First-principles data

According to r2SCAN-D4//ωB97X-D3(BJ), the SnOI + I channel of gas-phase SnOI2 dissociation (remark: not checked against measurements) has a BDE(0 K) of 1.83 eV.